At the transition-state theory on HSE06-D3(BJ)//r2SCAN+rVV10 with a CCSD(T) cluster correction level, the reaction B-O-H* + GaMe3 → B-O-GaMe2* + CH4 (next cycle's ligand exchange; following O-H* + BCl3 → O-BCl2* + HCl and then O-BCl2* + H2O → O-BCl(OH)* + HCl and then O-BCl(OH)* + H2O → O-B(OH)2* + HCl; the grafted B is bonded to one O of the surface) on low-cristobalite SiO2(101) carrying 4.9 single (Q³) SiOH groups per 100 Å² (A_cell = 1.63 nm²) (remark: r2SCAN+rVV10 missed its lab check on barriers) shows a log10 of the rate constant (s⁻¹) for reaction from the adsorbed state at 300 °C of 3.1 and a log10 of the rate constant (s⁻¹) for reaction from the adsorbed state at 400 °C of 4.6.

At the r2SCAN + T-matrix and Boltzmann transport level, interstitial Cr in wurtzite AlN (P63mc) (charge +3, 3 unpaired electrons, no free-carrier scattering, 1e20 defects/cm³, averaged over directions) (remark: this method missed its lab check on dopants that give free carriers; the defect's scattering is probably a little low; leaves out scattering by the defect's spin or reorientation) shows a lattice thermal conductivity at room temperature with defect scattering from force-constant changes only (defect mass neglected) of 170 W/(m·K).

At the r2SCAN level, an O atom (bonded to 1 Ga and 3 Zn; to 1 Ga and 2 Zn without the defect; 3.35 Å from the defect) at interstitial H (charge +1; as a hydroxyl; nearest metals Zn at 2.3 Å, Zn at 2.4 Å, Zn at 2.5 Å, Zn at 2.6 Å and In at 2.8 Å) in amorphous 1:3:6 indium-gallium-zinc oxide (remark: such values missed their lab check; a learned potential made the glass; includes a lasting rearrangement of the glass) shows a ¹⁷O quadrupolar coupling constant C_Q of 2.47 MHz and an EFG asymmetry parameter η of 0.61.

At the r2SCAN with semicore states level, a Zn atom (bonded to 5 O at 1.97 to 2.23 Å) in amorphous In-Zn oxide (In:Zn = 1:5) (defect-free, quenched sample 4) (remark: such values missed their lab check; a learned potential made the glass) shows a ⁶⁷Zn quadrupole coupling constant (C_Q) of -16.4 MHz.

At the LC-ωPBE-D3(BJ)/SMD//B3LYP-D4 level, H3O⁺-assisted hydrolysis of Si(OH)F2–OSiH3 (a cluster mimicking SiO2) at the Si–O bond in water (1 additional explicit water molecule(s), etchant 1 mol/L, associative pathway) (remark: this method missed its lab check; with so few waters the separated reactants lie too high, so the etchant seems too reactive) shows a Gibbs free energy of the product complex relative to the separated reactants at 25 °C of 54.2 kJ/mol.

According to r2SCAN+rVV10, a single Au adatom on monolayer h-BN under 3% of biaxial tension (remark: this method missed its lab check on barriers) has a hopping barrier along the easiest diffusion direction of 0.097 eV.

According to HSE06, a missing S atom in zinc-blende ZnS (N↑ − N↓ equivalent to 0 μB at q = +2 and 1 μB at q = +1) (remark: one charge is never the lowest (negative U)) has a (+2/+1) CTL above the VBM of 2.04 eV and a (+2/+1) CTL below the CBM of 1.34 eV.

According to ωB97M-V/SMD//B3LYP-D4 with no outer waters, [Ba(HO2)(H2O)8]+ in aqueous media (capped square antiprismatic, singlet, ligand bound by 1 OH, protonated at coordinated O; ligand, in any protonation state: peroxide) has a Wiberg bond order from Ba to the ligand's OH of 0.04, a lowest Ba–OH2 Wiberg bond index of 0.03 and a WBI_max(Ba–OH₂) of 0.04.